First-principles data

Sn3HfO8 in Immm (on the lattice of Sn3GeO8) was studied in DFT-HSE06, where its computed band gap Eg equals 4.4 eV.
Ba4SeTe3 in Pmmm (external pressure of 6 GPa) was studied in PET-MAD-S 1.6 (machine-learned potential), where its mean atomic volume equals 36 Å3/atom.
Within optPBE-vdW, Cd2STe in I-42d (remark: without LO-TO splitting) is found to have a highest-frequency Γ mode without LO–TO splitting of 250 cm^-1.
Ir2FeTa in I-4m2 was studied in DFT-HSE06 (remark: not the ground state), where its mean atomic volume equals 15 Å3/atom.
Within HSE12s, Ag3NbTa in Cmcm (remark: doubtful) is found to have a mean density of states in a window of roughly ±0.2 eV centred on EF of 0.661 states/eV per atom.
MoSi2C3 in Imm2 was studied in SevenNet-0 (machine-learned potential), where its formation enthalpy equals 0.1 eV atom⁻¹.
Within PET-OMat-S (machine-learned potential), Ga5AgTe8 in P-42m is found to have a formation enthalpy of -0.3 eV atom⁻¹.
Sc5AgSe8 in F-43m was studied in PET-MAD-S 1.6 (machine-learned potential), where its Voigt–Reuss–Hill shear modulus equals 16.91 GPa, its Young's modulus E in the Hill approximation equals 46.48 GPa, its elastic modulus C11 equals 75.82 GPa, its elastic modulus C12 equals 54.57 GPa, its elastic modulus C44 equals 23.09 GPa and its VRH Poisson's ratio equals 0.374.
SnSr2Te3 in Immm was studied in DFT-r2SCAN, where its harmonic average of the effective mass of holes over crystal directions equals 0.388 m₀.
Pd5GeP in P4/mmm was studied in DFT-PBEsol, where its computed band gap Eg equals 0.0 eV.
orthorhombic lanthanum tantalate (+2% strain applied along the [010] axis) was studied in rev-vdW-DF2, where its computed lowest direct bandgap equals 3.583 eV.
Cu5Ge in Cmmm was studied in DFT-HSE06, where its computed band gap Eg equals 0.0 eV.
Zr2S in P-3m1 was studied in DFT (LDA), where its mean density of states in a window of roughly ±0.2 eV centred on EF equals 0.492 states/eV per atom and its ⟨vF⟩ equals 3.307 10⁵ m/s.
Within DFT (LDA), AsSeCl in P63mc is found to have a lowest zone-center optical phonon frequency (negative if imaginary) of 28.85 cm^-1.
Within DFT-r2SCAN, Ge3Si7 in Imm2 (+1% uniaxial strain along [010]) is found to have a mean atomic volume of 21 Å3/atom.
WRu3O8 in Immm was studied in BLYP, where its mean density of states in a window of roughly ±0.4 eV centred on EF equals 0.491 states/eV per atom.
Cu4K4SeS3 in Imm2 was studied in DFT-PBEsol, where its formation enthalpy equals -0.7 eV atom⁻¹.
Al2In2AsSb3 in P3m1 was studied in PET-MAD-S 1.6+D3(BJ) (machine-learned potential) (remark: without LO-TO splitting), where its highest-frequency Γ mode without LO–TO splitting equals 355 cm^-1.
Ir2RhAl3 in Cmmm (-2% biaxial strain in the (001) plane) was studied in DFT-HSE06, where its strain energy per atom equals 14.87 meV per atom and its average in-plane stress (σxx + σyy)/2 (tensile > 0) equals -8.858 GPa.
PtSnZrS6 in Cm was studied in DFT-r2SCAN, where its electron effective mass equals 1.02 m₀.
PbCa3Sr3S8 in R-3m was studied in SevenNet-0 (machine-learned potential), where its formation enthalpy equals -1.7 eV atom⁻¹.
Within GW (G0W0 from HSE06), Al2In2N3P in C2 is found to have a computed lowest direct bandgap of 1.610 eV.
Within DFT-r2SCAN, ZrMg6O8 in Fm-3m is found to have an electron effective mass of 0.38 m₀.
Sc2IrCu in Fm-3m (+0.8% biaxial strain in the (110) plane) was studied in DFT (LDA), where its mean density of states in a window of roughly ±0.2 eV centred on EF equals 0.617 states/eV per atom and its ⟨vF⟩ equals 4.703 10⁵ m/s.